{"compound": "monoclinic HfO2", "space_group": "P2_1/c, #14", "system": "silicon–oxygen complex (Si_Hf–O_i), charge state -2, 3-fold coordinated O site, C1 symmetry", "method": "PBEsol at r2SCAN's lattice", "average distance between the defect Si atom and 4 neighboring O atoms [Å]": 1.675, "average distance between the defect O atom and 2 neighboring Hf atoms [Å]": 2.059}
{"compound": "monoclinic O2Zr", "system": "niobium–silicon complex (Nb_Zr–Si_Zr), charge state -1, C1 symmetry", "method": "RPBE at r2SCAN's lattice", "average distance between the defect Si atom and 4 neighboring O atoms [Å]": 1.689}
{"compound": "OZn", "system": "silicon atom occupying a zinc lattice site (Si_Zn), q = +2, C3v", "method": "r²SCAN", "average distance between the defect Si atom and 4 neighboring O atoms [Å]": 1.663, "total spin magnetic moment [μ_B]": 0}
{"compound": "InGaZnO4", "space_group": "P2/m", "system": "Si on Ga's site next to interstitial O, Ga and Zn ordered in rows, charge -1, C1 symmetry", "method": "HSE06 at r2SCAN's lattice", "average distance between the defect Si atom and 4 neighboring O atoms [Å]": 1.690, "defect bond length d_O-Si (2nd shortest) [Å]": 1.692}